Calculated properties

Formula; Case; Method; Remark; Result
clean cobalt (0001) surface; "MoO2Cl2 adsorbed on a full inhibitor layer of ethanol (bound by EtOH → C2H5O* + ½ H2; 5.4 per nm²), simulation cell cross-section 1.47 nm²"; r2SCAN+rVV10; "it binds more strongly between the inhibitors; the adsorbed precursor is ionized, so this holds only at about one per cell"; "shortest distance from the molecule's Mo to an inhibitor's H 3.10 angstrom; z(Mo, precursor) − z(top heavy atom, undisturbed layer) 2.5 angstrom; sum of the Bader net atomic charges over the adsorbed molecule -0.50 e"
clean molybdenum (110) surface; "MoCl5 adsorbed on a full inhibitor layer of 1-octanethiol (bound by OctSH → C8H17S* + ½ H2; 5.9 per nm²), simulation cell cross-section 1.54 nm²"; r2SCAN+rVV10; the adsorbed precursor is ionized, so this holds only at about one per cell; "shortest distance from the molecule's Mo to an inhibitor's H 2.84 angstrom; z(Mo, precursor) − z(top heavy atom, undisturbed layer) 3.1 angstrom; sum of the Bader net atomic charges over the adsorbed molecule -0.50 e"
clean C54-TiSi2(001); "MoCl5 adsorbed on a full inhibitor layer of acetic acid (bound by AcOH → C2H3O2* + H*; 3.2 per nm²), less one molecule per cell,, simulation cell cross-section 1.57 nm²"; r2SCAN+rVV10; the slab has a lower form; "shortest distance from the molecule's Mo to an inhibitor's H 1.80 angstrom; nearest-neighbor distance from the molecule's Cl to surface Ti 2.42 angstrom; z(Mo, precursor) − z(top heavy atom, undisturbed layer) -1.7 angstrom; sum of the Bader net atomic charges over the adsorbed molecule -1.49 e"
hydroxylated m-ZrO2(-111) slab carrying 4.5 bridging OH per nm²; "MoO2Cl2 adsorbed on a full inhibitor layer of (dimethylamino)trimethylsilane (bound by SiMe3(NMe2) + H* → SiC3H9* + C2H7N; 3.0 per nm²), simulation cell cross-section 1.33 nm²"; r2SCAN+rVV10; -; "shortest distance from the molecule's Mo to an inhibitor's H 3.13 angstrom; z(Mo, precursor) − z(top heavy atom, undisturbed layer) 2.3 angstrom; sum of the Bader net atomic charges over the adsorbed molecule -0.01 e"